{"compound": "tetragonal Ni₂Co₃", "space_group": "I4/mmm", "method": "EAM (force field)", "lowest zone-centre optic mode frequency (negative when imaginary) [cm^-1]": 167.8}
{"compound": "monoclinic K₄H₂O₂BrCl", "space_group": "Pm", "method": "PBEsol", "remark": "without LO-TO splitting", "highest-frequency Γ mode without LO–TO splitting [cm^-1]": 3643}
{"compound": "cubic ordered Mg₀.₂₅Cd₀.₇₅O", "space_group": "P4̄3m", "system": "uniaxial ε_[110] = +1.5%, ε_⊥ = 0", "method": "PBEsol", "remark": "without LO-TO splitting", "highest-frequency Γ mode without LO–TO splitting [cm^-1]": 480}
{"compound": "cubic ordered Mg₀.₇₅Zn₀.₂₅Te", "space_group": "P4̄3m", "method": "PET-OMat-S+D3(BJ) (machine-learned potential)", "lowest zone-centre optic mode frequency (negative when imaginary) [cm^-1]": 45.69}
{"compound": "trigonal ZrVInC", "space_group": "P3̄m1", "method": "PBEsol", "lowest zone-centre optic mode frequency (negative when imaginary) [cm^-1]": 64.77, "basal-plane ρ_e-ph at 300 K [μΩ·cm]": 34.88, "phonon-induced electrical resistivity in the c direction at 300 K [μΩ·cm]": 224.0, "total EPC strength λ": 0.559, "electron MFP at 300 K [nm]": 4.629}
{"compound": "orthorhombic SO₂", "space_group": "Aea2", "system": "1 GPa", "method": "HSE06+BSE", "E_B of the lowest-lying direct exciton [eV]": 3.611, "energy of the first bright exciton [eV]": 1.433}
{"compound": "Mg2GeZnO4", "space_group": "Pmm2", "system": "on the lattice of Mg2SnZnO4", "method": "SCAN0", "calculated band gap [eV]": 3.36}
{"compound": "rhombohedral BSiSbN₄", "space_group": "R3", "method": "PBEsol", "direction-averaged optical dielectric constant": 4.257, "n_avg (long-wavelength limit, mean over directions)": 2.063, "optical anisotropy Δn (n_e − n_o)": 0.018, "lowest zone-centre optic mode frequency (negative when imaginary) [cm^-1]": -34.94}